r²SCAN predicts that Mg1 Se14 Si2 Y6 (P3) has a computed energy band gap of 2.29 eV.

r²SCAN+rVV10 predicts that Li2AgBi (F-43m) has a computed energy band gap of 0.00 eV.

an optimally tuned hybrid with spin-orbit coupling gives orthorhombic bismuth fluoride a computed energy band gap of 6.37 eV.

r²SCAN gives lithium zinc germanate (Pc) a computed energy band gap of 3.85 eV.